DFT results

Compound & Symmetry & System & Functional & Remark & E_f [eV atom⁻¹] \\
\hline
O8 P1 Sb1 Sr1 Zr1 & Cm, monoclinic & - & HSE06 & - & -2.5 \\
K2SnAs2 & Ibam & - & HSE06 & doubtful: it includes the strain energy of another functional's geometry & -0.5 \\
Al1 Fe5 Ga2 & I4/mmm, tetragonal & FM ordering & r2SCAN & doubtful: it relaxed to a cell whose proportions differ from the given one's by over 8% & -0.1 \\
Ca2Ir3Si & R-3m & - & RPA@r2SCAN & - & -0.6 \\
La6 Pb2 Si1 & Amm2, orthorhombic & - & PBEsol & - & -0.5 \\
Al8 Ni3 Rh3 Ru2 & P4/mmm, tetragonal & - & BEEF-vdW & - & -0.8 \\
Pt1 Zn8 & I4/mmm, tetragonal & - & PET-OMAD-S (machine-learned potential) & - & -0.2 \\
Zr2TaCu3 & P4/mmm & - & PET-OMat-S (machine-learned potential) & - & 0.0 \\
Sc1 Y1 Zn6 & P4/mmm, tetragonal & - & HSE06 & doubtful: it includes the strain energy of another functional's geometry & -0.2 \\
C4H9AsO4S & Pc, monoclinic & - & r2SCAN+D4 & - & -0.5 \\
half-Heusler HfPtPb & F-43m & - & r2SCAN & - & -0.8 \\
C8H18N2S4 & C2/m, monoclinic & - & LDA & doubtful: it includes the strain energy of another functional's geometry & -0.2 \\